Q: What does LDA give for hexagonal LaAuSi (P63mc, no. 186)?
A: The electronic density of states near the Fermi level (within about 0.4 eV) is 0.565 states/eV per atom.